Simulation summary

P2FeGaO6 (space group R3m)
functional: revPBE
remark: doubtful: it includes the strain energy of another functional's geometry
energy of formation: -1.28 eV/atom